Simulation summary

| Formula | Space group | System | Method | Remark | Result |
|---|---|---|---|---|---|
| rhodium interstitial in amorphous Hf$_2$Si$_2$O$_5$N$_2$ | - | defect charge +3, E$_F$ at mid-gap, mean over cells (lowest-energy site in each) | HSE06 on r2SCAN geometries | not checked against measurements; a learned potential made the glass; charge or spin leaves the guest in some cells | solution energy (atomic Rh reference) -1.47 eV |
| gas-phase dissociative ionization e⁻ + AsMe2(OSiMe3) → AsMe(OSiMe3) + CH3⁺ + 2 e⁻ | - | - | PBE0-D3(BJ)//ωB97X-D3(BJ) | not checked against measurements | thermochemical threshold E$_{th}$(0 K) 12.66 eV |
| sapphire (Al$_2$O$_3$) | - | Nb$_{\mathrm{Al}}$, spin-polarized, total moment 0 μB at charge state +2 and 1 μB at charge state +1 | HSE06 | - | ΔQ in the one-dimensional configuration coordinate diagram (+2/+1) 1.15 amu^½ Å; max. atomic displacement, +2/+1 0.10 Å |
| amorphous In-Zn oxide (In:Zn = 1:5) | - | O atom (of a hydroxyl; neighbours Zn at 2.03 Å (which has 4 O), Zn at 2.04 Å (4 O), In at 2.42 Å (6 O); H at 1.001 Å; 1.0 Å from the defect) at interstitial H (charge -1; as a hydroxyl; nearest metals Zn at 2.4 Å, Zn at 2.4 Å, In at 2.6 Å, Zn at 2.7 Å and In at 2.9 Å) | LAK on r2SCAN geometries | such values missed their lab check; a learned potential made the glass; it may ionize in a larger cell; metals trap two of the electrons, and in HSE06 such forms are almost never as stable as charge +1 | oxygen-17 quadrupolar coupling C_Q -3.93 MHz; quadrupole asymmetry parameter η 0.37 |
| cubic Ir | Fm-3m, no. 225 | atomic chlorine adsorbed on the (111) surface, stepped (332) slab, no reconstruction, step type: B (close-packed, triangular microfacet), terrace width: 12.5 Å, coverage: 1 Cl per 8.1 Å of step, site: step, bonded neighbors: 2 edge Ir | PBEsol | - | vertical position with respect to the bulk-terminated step edge (positive upward) 1.54 Å; Δx from the unrelaxed step edge (+x towards the lower terrace) 0.89 Å; d$_{min}$(Cl-Ir) 2.34 Å |
| W bicrystal (bcc) with C interstitial at its asymmetric Σ27 (1 -4 1)/(-11 -4 5) boundary, 35.4° | - | site no. 70 of 77 in order of increasing energy from a machine-learning potential, 0.78 solutes per nm² | r2SCAN + Landauer transport | this method missed its lab check on pure metals' clean boundaries | Δγ$_{GB}$ (specific resistance change from the clean GB) 0.048 fΩ m²; resistance-area product 1.50 fΩ m²; mean electron reflectance with the (1 -4 1) grain as the incident side 56.7 %; mean electron reflectance with the (-11 -4 5) grain as the incident side 55.7 %; specific Landauer conductance (per unit area) 0.3749 ×10¹⁵ S/m² |
| Ge(111), with one F on each top Ge atom | - | etch step (*Ge)2GeF2 + Cl(g) → (*Ge)GeClF2 + *Ge• (Cl• breaking the Ge-Ge back bond; once the site has reacted with 1 F2), 1.25 nm² cell | r2SCAN+rVV10 | not checked against measurements; an adsorbed atom starts beneath the surface; the path was followed in a higher electronic state; without the halogen atom's spin-orbit coupling | reaction energy relative to the separated reactants -2.03 eV |
| amorphous In-Ga-Zn-O (In:Ga:Zn = 3:1:1) | - | H atom (of a hydroxyl; nearest O at 0.975 and 2.01 Å; its O has In at 2.10 Å (which has 5 O), Zn at 2.24 Å (4 O), In at 2.28 Å (6 O)) at interstitial H (charge -1; as a hydroxyl; nearest metals Ga at 2.5 Å, In at 2.6 Å, In at 2.7 Å, Zn at 2.8 Å and In at 2.8 Å) | r2SCAN | such values missed their lab check, which had only other elements; a learned potential made the glass; it may ionize in a larger cell; metals trap two of the electrons, and in HSE06 such forms are almost never as stable as charge +1 | ²H quadrupole coupling constant C_Q 0.261 MHz; quadrupole asymmetry parameter η 0.01 |
| C | Fd-3m | Mg on C's site next to a vacancy of C, net spin 3 μB at charge -1 and 2 μB at charge -2 | HISS | the spin is unsure | ΔQ in the one-dimensional configuration coordinate diagram (-1/-2) 1.02 amu^½ Å; max. atomic displacement, -1/-2 0.18 Å |
| gas-phase reaction Rh[MeC(NMe)2](CO)$_2$ + NH$_2$ → Rh(CH$_3$NC(CH$_2$)NCH$_3$)(CO)$_2$ + NH$_3$ | - | Me-amd: N,N'-dimethylacetamidinate | r2SCAN-D4//ωB97X-D3(BJ) | the same calculation in ωB97M-V missed its lab check on activation energies | activation enthalpy at 298 K relative to the separated reactants on the doublet surface 3.4 kJ/mol |
| one Pt atom on a suspended 1H-MoS$_2$ monolayer having a single upper-face S vacancy, with 4% biaxial tensile strain | - | - | rev-vdW-DF2 on r2SCAN+rVV10 geometries | the same calculation in r2SCAN+rVV10 missed its lab check | E$_b$ at the lowest-energy site, relative to the free atom (positive = bound) 6.11 eV; relative energy of the permeation transition state (reference: isolated atom) -2.35 eV; energy at the most stable site relative to an adatom on the pristine sheet -2.75 eV; energy at the top of the pass-through path measured from the adatom state on the pristine monolayer 1.02 eV |
| amorphous In-Ga-Zn-O (In:Ga:Zn = 3:1:2) | - | In atom (bonded to 5 O; 2.77 Å from the defect) at interstitial H (charge -1; as a hydroxyl; nearest metals Ga at 2.3 Å, In at 2.6 Å, In at 2.8 Å, In at 2.8 Å and Ga at 3.0 Å) | LAK on r2SCAN geometries | such values missed their lab check, which had only other elements; a learned potential made the glass; it may ionize in a larger cell; metals trap two of the electrons, and in HSE06 such forms are almost never as stable as charge +1 | quadrupole coupling constant C_Q of ¹¹⁵In 106 MHz |
| aqueous reaction of H$_2$O$_2$ with Ge(GeH$_3$)$_3$-GeH$_3$ (a model cluster for germanium) that oxidizes the Ge–Ge bond | - | +3 explicit H2O, 1 M etchant, 1-step oxidation | r2SCAN-D4/SMD//B3LYP-D4 | this method missed its lab check; the change with temperature is unreliable; another saddle is lower in this method; ωB97M-V's barriers for Ge and SiGe are far above those from measured etch rates | log10 of the Eyring rate constant per bond (s⁻¹) at 80 °C and 1 M etchant -9.3 |
| (0001)-oriented crystalline SiO$_2$ (α-quartz) with 9.7 geminal surface hydroxyls per nm² | - | In atom (bonded to 3 Cl, and to O of the surface) of intact adsorbed InCl3, surface concentration Γ = 0.70 nm⁻² | HSE06 ΔSCF on r2SCAN+rVV10 geometries | its lab check passed, but had no case like this; its calibration, in a metal, may not carry over | In 3d5/2 core-level binding energy (CLBE, from the surface's pre-adsorption vacuum level, aligned to one measured peak) 451.71 eV |
| V_O–NH complex near the a-Al$_2$O$_3$/β-Ga$_2$O$_3$(-201) interface | - | distance into β-Ga$_2$O$_3$ from interface 1: 1.1 Å | HISS | one site in one model; the passivant doesn't stay bonded at the defect; includes a wider rearrangement of the stack; not checked against measurements | NH-radical binding energy (bound if >0), q = +2 before and after binding 3.76 eV; NH-radical binding energy (bound if >0), q = +1 before and after binding 4.41 eV; binding energy (positive if bound) relative to a free NH radical (Fermi level at the VBM of β-Ga2O3) 3.76 eV |
| hydroxylated hexagonal La$_2$O$_3$(0001) at a coverage of 10.0 OH per nm² | - | reaction O-H* + InMe3 → O-InMe2* + CH4 (first ligand exchange), slab model with a 1.20 nm² lateral cell | HSE06-D3(BJ)//r2SCAN+rVV10 | r2SCAN+rVV10 missed its lab check on barriers | activation barrier from the adsorbed state 0.82 eV; apparent barrier referenced to separated reactants -0.93 eV |